DFT results

At the MS0 level, TaV3Pt4 in Pmm2 shows an average volume per atom of 14.7 Å³ per atom.

At the GGA-PBEsol level, HgMn6Te7 in I-4m2 shows an average volume per atom of 30.8 Å³ per atom.

At the MACE-MPA-0 (machine-learned potential) level, Co2AlSn2 in P-3m1 shows an average volume per atom of 16.1 Å³ per atom.

At the SevenNet-0 (machine-learned potential) level, Nb2InO6 in C2/m shows an average volume per atom of 14.4 Å³ per atom.